DFT results

r2SCAN ΔSCF on r2SCAN+rVV10 geometries predicts that a Cl atom (bonded to 4 Cu of the surface) of reacted HCl (split into Cl (on Cu) and H (on Cu)) on bare Cu(100) slab (coverage 0.99 per nm²) (remark: other products may be lower) has a Cl 2p3/2 binding energy (referenced to the Fermi level, calibrated to one measured line) of 198.68 eV.